Calculated properties

Formula & Symmetry & Case & Theory & Remark & Result \\
\hline
the reactant complex of the gas-phase abstraction IrCl3 + SiCl3 → IrCl2 + SiCl4 & - & quartet & ωB97X-D3(BJ) & - & ΔS(298 K, 1 bar) relative to separated reactants -172.2 J/(mol K); d(Ir–Si) of the additional bond between the reactants 2.33 angstrom; bond order (Mayer) of the additional Ir···Si bonding interaction between the reactants 0.90; overall charge on the first reactant's atoms by Hirshfeld (stockholder) partitioning -0.09 e; net spin population (α − β) on the first reactant moiety 3.01 \\
zircon-type ZrSiO$_{4}$ & - & V$_{\mathrm{O}}$–V$_{\mathrm{O}}$ center, charge -3, spin 1/2, about C1 symmetry, nucleus: Zr with 6 O at 2.20 to 2.68 Å and 1 Zr at 3.09 Å, with the most spin & r2SCAN on HSE06 geometries & hardly checked against measurements for such a metal; much of the isotropic part may be the PAW potential's error; the isotropic part is numerically unsure by about 3 MHz; the orbital term is left out, and may be large; the isotropic part lacks core polarization; in a test radical the isotropic part was over 25% off the all-electron value & isotropic component of the ⁹¹Zr hyperfine tensor 58.4 MHz \\
O-vacancy complex with 2 N in place of 2 neighboring O, near the interface between amorphous HfO$_{2}$ and the amorphous In$_{2}$O$_{3}$ beneath it & - & 2.4 Å into the amorphous In2O3 from interface 1 & hybrid DFT (HSE06) & one site in one model; one charge is only metastable; the glass itself may hold the carrier; the defect moves or rebonds away from this site; includes a wider rearrangement of the stack; an unsure charge correction; this method missed its lab check & +5/0 CTL referenced to the VBM of amorphous In$_{2}$O$_{3}$ 2.08 eV \\
a shorted capacitor of polar (Pca21) Hf0.5Zr0.5O2 (001) between O-ended IrO2(100) electrodes & - & 8 cation planes thick, ordered alloy, rutile IrO2 strained to fit the film, abrupt single-domain model, polarization counted from cubic fluorite, with 1 O added for each outermost cation at its top interface, polarized away from the top interface, at the interface that the polarization points away from & r2SCAN+rVV10 & not checked against measurements; the film became distorted at an interface; the film reconstructed here & surface density of contacts between the film's Zr and the electrode's Ir 5.0 per nm²; min. contact length (film Zr to electrode Ir) 3.29 angstrom; average Zr(film)–Ir(electrode) contact distance 3.36 angstrom; surface density of contacts between the film's Hf and the electrode's Ir 3.8 per nm²; min. contact length (film Hf to electrode Ir) 3.39 angstrom; average Hf(film)–Ir(electrode) contact distance 3.58 angstrom \\
gaseous Al(NCO)3 & - & name: tris(isocyanato)aluminium & binary-encounter-Bethe (BEB) theory on G0W0 levels//ωB97X-D3(BJ) & this method missed its lab check & peak value of the total electron ionisation cross-section Q$_{ion}$ 15.6 Å² \\
C on Ga's site with added H near the interface of Al2O3 on GaN(0001) & - & 3.3 Å into the GaN from interface 1, the Ga face, (0001), of GaN against Al2O3 & HISS & one site in one model; includes a wider rearrangement of the stack; an unsure charge correction; the passivant doesn't stay bonded at the defect; not checked against measurements & binding energy of H relative to a free H atom (positive if bound), charge state +5 before and after binding 3.06 eV; binding energy of H relative to a free H atom (positive if bound), charge state +4 before and after binding 3.11 eV; binding energy of H relative to a free H atom (positive if bound), charge state +3 before and after binding 2.03 eV; energy released on binding a free H atom when E$_{F}$ lies at the top of the GaN valence band 3.11 eV \\
polar orthorhombic (Pca21) Hf$_{0.5}$Zr$_{0.5}$O$_{2}$ & - & (011) film at +3% biaxial strain, one quasi-random Hf16Zr16O64 cell, uniform polarization reversal with oxygen crossing the cation planes, through Pbcm & DFT (PBEsol) & not checked against measurements & barrier height for polarization switching 145.1 meV per formula unit; c-axis spontaneous polarization, half the polarization change on switching 73.0 μC cm⁻² \\
WSi$_{2}$ & I4/mmm & Sc diffusion by exchange with a vacancy, on W's site, paired with a vacancy of W & optB86b-vdW on r2SCAN geometries & not checked against measurements; an upper bound; activation energies built on it missed their lab check & activation energy for migration within the (001) plane 6.42 eV; E$_{m}$ (3D), upper bound 9.28 eV; highest saddle-point energy for solute jumps, relative to the most stable solute–vacancy pair 3.82 eV \\
F diffusion along the Rh(111)/Si-terminated 3C-SiC(111) coincidence interface & - & matched at 4:3 surface cells, rotated by 30°, SiC strained by 0.7% and 0.7% & DFT (PBEsol) & the same calculation in r2SCAN missed its lab check; an idealized interface & diffusion activation energy along [$\bar{1}$01], including any defect formation 2.07 eV; diffusion activation energy along [1$\bar{2}$1], including any defect formation 2.07 eV; activation energy in the easiest direction minus the bulk value -0.40 eV; difference between grain-boundary and bulk activation energies plus segregation energy (lowest-barrier direction) -2.51 eV \\
a-InGaZnO (In:Ga:Zn = 1:2:1) & - & O atom (of a hydroxyl; neighbours In at 2.17 Å (which has 5 O), In at 2.26 Å (6 O), Zn at 2.26 Å (5 O); H at 0.971 Å; 0.97 Å from the defect) at interstitial H (charge +1; as a hydroxyl; nearest metals In at 2.6 Å, Zn at 2.7 Å, In at 2.8 Å, Zn at 2.9 Å and In at 3.0 Å), 1 eV broadening, energy scale calibrated to ZnO's measured peak & LAK with a full core hole on r2SCAN geometries & such values missed their lab check; a learned potential made the glass & O K-edge XANES onset energy at σ = 0.25 Mb 533.08 eV; O K-edge XAS centroid (528–548 eV) 538.96 eV; O K-edge XAS peak position (1st of 3 peaks) 535.1 eV; O K-edge absorption peak energy (2nd of 3 peaks) 541.5 eV; energy position of peak 3 of 3 in the O K-edge absorption spectrum 547.1 eV \\
Pt(111)/amorphous SiO$_{2}$/Pt(111) stack & - & Si atom (bonded to 4 O at 1.59 to 1.66 Å; 5.0 Å into the amorphous SiO2 from the electrode's outer plane) in a stack & PBEsol ΔSCF on r2SCAN geometries & atoms' shifts narrowly missed their lab check; one small model of the interface; the stack has a lower, rebuilt form; the shift's zero is unsure by a few tenths of an eV; the frozen core made Si's shifts 12% too large in test molecules & Si 2p XPS chemical shift referenced to the average binding energy of amorphous SiO$_{2}$ sites 3 to 5.5 Å from the metal 0.17 eV; initial-state part of the Si 2p XPS chemical shift, measured from the mean peak position 3–5.5 Å away from the metal in the amorphous SiO$_{2}$ -0.18 eV; Si 2p final-state shift vs. the mean BE in a-SiO$_{2}$ at 3–5.5 Å from the metal 0.35 eV \\
amorphous SiO$_{2}$ with 4.1×10¹⁴ OH/cm² & - & reaction O-H* + O-GeF3* → (O)2GeF2* + HF (later ligand exchange; following O-H* + GeF4 → O-GeF3* + HF; the grafted Ge is bonded to one O and one OH of the surface), 1.45 nm² cell & r2SCAN+rVV10 & not checked against measurements; one patch of a glass that a learned potential made & reaction energy ΔE$_{r}$ to the isolated products 0.70 eV; reaction energy, final state = products on the surface before desorption 0.47 eV; desorption energy of the gaseous product 0.23 eV \\
Ga$_{3}$AlP$_{4}$ & P$\bar{4}$3m & B$_{\mathrm{i}}$, an ordered alloy & DFT (r2SCAN) & - & net atomic charge of B from Bader analysis, defect charge state +3 0.37 e; net atomic charge of B from Bader analysis, defect charge state +1 0.14 e; net atomic charge of B from Bader analysis, defect charge state 0 0.28 e; net atomic charge of B from Bader analysis, defect charge state -1 -0.23 e \\
Ir(111) surface with a 1/4 ML (2×2) oxygen overlayer in fcc hollow sites & - & B atom (bonded to 3 C, and to O of the surface) of intact adsorbed BMe3, coverage 0.98 per nm² & r2SCAN on r2SCAN+rVV10 geometries & - & ground-state Bader charge of B 2.01 e; Q$_{Bader}$ of B (final state, incl. core-hole charge) 0.38 e; gain in QTAIM electron population of the adsorbate due to the core hole (exaggerates the charge transfer) 0.53 \\
Hf$_{2}$Si$_{2}$O$_{5}$N$_{2}$ (amorphous) & - & one N2 molecule & transition-state theory on r2SCAN+rVV10 & not checked against measurements; a learned potential made the glass; for the intact gas, which may also react with the glass; uncertain by an order of magnitude or more; a real film may be far more permeable; in some cells the barrier is only a lower bound for its path, or the gas is partly an ion, which semilocal DFT favours & dilute-gas permeability at 25 °C (log10 of the value in mol/(m s Pa), median of 5 cells) -61.6; dilute-gas permeability at 200 °C (log10 of the value in mol/(m s Pa), median of 5 cells) -44.7; dilute-gas permeability at 400 °C (log10 of the value in mol/(m s Pa), median of 5 cells) -36.1; dilute-gas permeability at 900 °C (log10 of the value in mol/(m s Pa), median of 5 cells) -27.2 \\
amorphous Ga-Zn oxide (Ga:Zn = 2:1) & - & Zn atom (neighbours O at 1.90, 2.01, 2.06 and 2.11 Å; nearest metal Ga at 2.73 Å; 2.24 Å from the defect) at an O vacancy (charge +1; the missing O was bonded to 2 Ga and 1 Zn; nearest metals Ga at 1.9 Å, Zn at 2.2 Å, Ga at 2.7 Å, Ga at 3.1 Å and Ga at 3.3 Å) & HSE06 on r2SCAN geometries & a learned potential made the glass; this form is never the stable one in HSE06 & atomic s spin population ρ$_{s}$ in the PAW sphere 0.003 electrons; on-site p spin magnetisation within the PAW radius 0.003 electrons; spin-up minus spin-down d occupation in the atom's PAW sphere 0.004 electrons \\
Os$_{2}$Al$_{3}$ & I4/mmm & suspended (101)-oriented film, 0.67 nm in thickness,, 11 atomic layers, both faces Al-terminated and cut 0.59 Å above the next Al layer, 300 K, current along [010] & PBEsol + non-self-consistent spin-orbit coupling on rescaled r2SCAN geometries & not checked against measurements & conductance per unit width in the ballistic limit (Fermi energy shifted by -0.2 eV) 3.96 G₀/nm; conductance per unit width in the ballistic limit (Fermi energy shifted by -0.1 eV) 5.05 G₀/nm; conductance per unit width in the ballistic limit (Fermi energy shifted by +0.1 eV) 4.23 G₀/nm; conductance per unit width in the ballistic limit (Fermi energy shifted by +0.2 eV) 4.06 G₀/nm \\
the reaction Ni(iPr-amd)2* → Ni(CH3CH(CH2)NC(CH3)NCH(CH3)CH3)(iPr-amd)* + H* on Al/Ni-terminated NiAl(110) precovered with 0.6 iPr-amd per nm² & - & 1.64 nm² cell, iPr-amd: N,N'-diisopropylacetamidinate & harmonic transition-state theory on rev-vdW-DF2 & this method missed its lab check on clean surfaces' barriers; the layer rearranges into a higher form than its reference, and a lower one may exist; may be too fast, as any rise to the separated fragments isn't counted & 200 °C forward rate constant, log10(k/s⁻¹) 4.3; 300 °C forward rate constant, log10(k/s⁻¹) 5.9; 400 °C forward rate constant, log10(k/s⁻¹) 7.0 \\
GaF$_{3}$(01$\bar{1}$2) (6-fold coordinated site) & - & reaction Ga* + 3 F* + HBr(g) → Ga vacancy + GaF2Br(g) + HF(g) at a top Ga atom (originally bonded to 6 F), 2.01 nm² cell & RPBE//r2SCAN+rVV10 & r2SCAN+rVV10 missed its lab check on which materials etch & overall reaction energy, normalized per atom removed 1.51 eV \\
initially bare GaAs(110), after adsorbing 4.4 Br per nm² & - & 1.35 nm² cell & r2SCAN+rVV10 & a rebuilt layer, which a real surface needn't reach; from a provisional projection & average ICOHP of the Br-Ga bonds for added Br coordinated to 1 Ga -5.91 eV; ⟨ICOBI⟩(Br–Ga), added Br, CN_Ga = 1 0.89 \\
otherwise hydrogen-covered, 2×1-reconstructed (001) surface of silicon & - & reaction PCl3(g) → PCl2* + Cl* (dissociative adsorption) at the two atoms of one dimer (bare Si and bare Si), 2.36 nm² cell & r2SCAN+rVV10 & its k-points omit Γ, so the gap may be too wide & E$_{HOMO}$ − E$_{vac}$ of the slab before the reaction step -5.15 eV; E$_{LUMO}$ − E$_{vac}$ of the slab before reaction -3.98 eV \\
Aurivillius-phase SrBi$_{2}$Ta$_{2}$O$_{9}$ & Cmc2$_{1}$ & B$_{\mathrm{Ta}}$ & DD-RSH-CAM & a charge may not be stable & trap level E$_{t}$ − E$_{v}$ (3+/2+) 1.48 eV; trap depth E$_{c}$ − E$_{t}$ (3+/2+) 2.96 eV; trap level E$_{t}$ − E$_{v}$ (2+/+) 1.60 eV; trap depth E$_{c}$ − E$_{t}$ (2+/+) 2.83 eV \\
a shorted capacitor of wurtzite Al0.67Sc0.33N (0001) on Mo(110) and under Al(111) & - & 8 cation planes thick, ordered alloy with zigzag chains of the rarer cation, bcc Mo and fcc Al strained to fit the film, abrupt single-domain model, polarized away from the top interface & r2SCAN+rVV10 & not checked against measurements & bulk value of the average out-of-plane cation–anion polar shift 0.50 angstrom \\
Cl-covered In$_{0.5}$Ga$_{0.5}$As(110) at a coverage of 5.5 Cl atoms/nm², starting from the clean surface & - & 1.46 nm² cell & r2SCAN+rVV10 & a rebuilt layer, which a real surface needn't reach; the alloy is an ordered stand-in & average Bader charge, before surface modification, on surface Ga atoms that receive 2 added Cl 0.67 e; average Bader charge on surface Ga atoms with 2 added Cl, after surface modification 1.15 e; avg. Ga-As back bond length, surface before modification, intact bonds, surface Ga with 2 added Cl 2.429 angstrom; post-modification average Ga–As back-bond distance (unbroken bonds) at surface Ga sites with 2 added Cl 2.426 angstrom \\
the gas-phase protolysis SiI(CH3)2(N(CH3)2) + HI → SiI2(CH3)(N(CH3)2) + CH4 & - & - & ωB97M-V//ωB97X-D3(BJ) & - & Eckart tunnelling factor κ at 100 °C for the highest TS 1; Eckart tunnelling factor κ at 200 °C for the highest TS 1; Eckart tunnelling factor κ at 300 °C for the highest TS 1; Eckart tunnelling factor κ at 400 °C for the highest TS 1 \\
wurtzite BeO & - & Ta$_{\mathrm{Be}}$ & DFT (r2SCAN) & - & net atomic charge of Ta from Bader analysis, defect charge state -2 0.21 e; net atomic charge of Ta from Bader analysis, defect charge state -3 -0.77 e \\
indium gallium oxide (amorphous, 1 In per 1 Ga) & - & In atom (bonded to 5 O; 3.85 Å from the defect) at interstitial H (charge -1; as H on metal; nearest metals In at 1.8 Å, In at 2.2 Å, In at 2.5 Å, Ga at 3.0 Å and Ga at 3.2 Å) & LAK on r2SCAN geometries & such values missed their lab check, which had only other elements; a learned potential made the glass; usually not the lowest form at this charge; the sign means little, as η is near 1 & indium-115 quadrupolar coupling C_Q 93 MHz \\
TiAl & P4/mmm & suspended (110)-oriented film, 2.95 nm in thickness,, indices of the four-atom cell, 21 atomic layers, both faces Al-terminated, 300 K, current along [001] & DFT (r2SCAN) & not checked against measurements; magnetic here, unlike the bulk, perhaps spuriously; functionals differ widely on its moments & conductance per unit width in the ballistic limit (Fermi energy shifted by -0.2 eV) 20.2 G₀/nm; conductance per unit width in the ballistic limit (Fermi energy shifted by -0.1 eV) 19.9 G₀/nm; conductance per unit width in the ballistic limit (Fermi energy shifted by +0.1 eV) 24.1 G₀/nm; conductance per unit width in the ballistic limit (Fermi energy shifted by +0.2 eV) 25.8 G₀/nm \\
amorphous In-Zn oxide (In:Zn = 5:1) & - & O atom (bonded to 4 In; 2.88 Å from the defect) at interstitial H (charge -1; as H on metal; nearest metals In at 1.7 Å, In at 1.8 Å, In at 2.7 Å, Zn at 3.4 Å and Zn at 3.6 Å) & LAK on r2SCAN geometries & such values missed their lab check; a learned potential made the glass; usually not the lowest form at this charge & ¹⁷O quadrupole coupling constant (C_Q) 1.83 MHz \\
alpha-Al$_{2}$O$_{3}$ & R$\bar{3}$c & Ir$_{\mathrm{Al}}$, charge +3, spin 3/2, about C3 symmetry, nucleus: O with 4 Al at 1.84 to 2.03 Å, 3.49 Å from the atom with the most spin, mean of 3 alike & PBEsol on HSE06 geometries & - & isotropic ¹⁷O hyperfine constant A$_{iso}$ -1.35 MHz; axial component of the ¹⁷O hyperfine tensor, (A∥ − A$_{iso}$)/2 -1.83 MHz; e²qQ/h for ¹⁷O 1.81 MHz; Voronoi atomic spin population ρ 0.030 electrons \\
gaseous CHBr & - & name: bromomethylene & binary-encounter-Bethe (BEB) theory on Hartree-Fock orbitals with an ωB97M-V threshold & this method missed its lab check; a ground state's spin is unsure & peak value of the total electron ionisation cross-section Q$_{ion}$ 6.32 Å² \\
clean Co(0001) & - & W atom (bonded to 5 Cl, and to 4 Co of the surface) of intact adsorbed WCl5, coverage 1.19 per nm² & r2SCAN ΔSCF on r2SCAN+rVV10 geometries & not checked against measurements; about the mean of a spin-split line; less sure for a transition metal in a compound & initial-state W 4f7/2 binding energy shift (vs. W bound to 6 F in gaseous WF$_{6}$, work function of the adsorbate-free surface added) -4.07 eV \\